Simulation summary

| Crystal | System | Functional | Remark | Turning-point distance for a collision energy of 1 eV [angstrom] | Turning-point distance for a collision energy of 3 eV [angstrom] | Turning-point distance for a collision energy of 10 eV [angstrom] | Turning-point distance for a collision energy of 30 eV [angstrom] | Turning-point distance for a collision energy of 100 eV [angstrom] |
|---|---|---|---|---|---|---|---|---|
| isolated neutral Co–Ge atom pair | lowest-lying state found, central collision (b = 0), energy in the centre-of-mass frame | scalar-relativistic r2SCAN | not checked against measurements; r2SCAN's free Co atom has a configuration that isn't the lowest in CCSD(T) | 1.653 | 1.579 | 1.424 | 1.225 | 0.990 |